Computed values

HSE06 ΔSCF on r2SCAN+rVV10 geometries predicts that a Cl atom (in a molecule with no bond to the surface; bonded to Cl; accepting an H bond from N) of intact adsorbed Cl2 on (0001) surface of β-Si₃N₄ with NH₂ and NH coverages of 6.0 and 6.0 nm⁻² (coverage 0.67 per nm²) (remark: its lab check passed, but had no case like this; less sure, as electrons probably drifted into a level that the hole pulls down; a charge-transfer final state, so the main line may lie higher) has a Cl 2p3/2 core ionization energy (relative to the vacuum level of the surface with no adsorbate, calibrated using one experimental peak) of 203.77 eV.
HSE06-D3(BJ)//r2SCAN+rVV10 with a ωB97M-V cluster correction predicts that the etch step (*NH)2(*O)SiF + HF(g) + NH3(g) → (*NH)2SiF2 + *OH + NH3(g) (HF breaking the Si-O back bond, with NH3 as the proton's relay; NH in place of two of the site's O neighbours) on single-silanol-terminated (101) surface of α-cristobalite SiO₂ with a hydroxyl density of 4.9 nm⁻² (1.63 nm² cell) (remark: not checked against measurements) has an E(separated products) − E(separated reactants) of 0.06 eV.
rev-vdW-DF2 gives the saddle point for S migration into the Ru(101̄0) surface (1.4 S atoms/nm², between its most stable site on the surface and that 2.15 to 4.3 Å deep) (remark: rough, as the saddle is mainly a motion of other atoms; the saddle leads to a state with a displaced host atom) a lower frequency of the two S modes orthogonal to the reaction coordinate in a rigid host of 374 cm⁻¹ and a frozen-host vibration frequency of the sulfur atom for the harder of its two modes transverse to the path of 431 cm⁻¹.
hybrid DFT (HSE06) predicts that S on O's site next to interstitial H in beta-Ga2O3 in C2/m (on the O site with 3 Ga neighbours at a mean 1.91 Å, net spin 0 μB at charge +3 and 1 μB at charge +2) (remark: a lower electronic state was found; one charge is never the lowest (negative U); the pair isn't bound at some charges; one vibration describes it poorly; the host also self-traps holes; such barriers missed their lab check, and real ones can be far lower) has a classical barrier for hole capture at charge state +2 (configuration-coordinate diagram) of 0.27 eV.